DFT results

alpha-niobium dioxide, P at an interstitial site / r2SCAN (remark: this charge state isn't settled) / nearest-neighbour P–O distance, charge state +7: 1.64 Å / nearest-neighbour P–O distance, charge state +5: 1.66 Å
rhombohedral LAO [R-3c], P substitutional on La / HSE06 / nearest-neighbour P–O distance, charge state +2: 1.50 Å / P off-site displacement, q = +2: 1.04 Å / nearest-neighbour P–O distance, charge state 0: 1.67 Å / P off-site displacement, q = 0: 0.90 Å
inverse spinel zinc orthostannate [P4122], P substitutional on Sn / DD-RSH-CAM / nearest-neighbour P–O distance, charge state +1: 1.69 Å / P off-site displacement, q = +1: 0.04 Å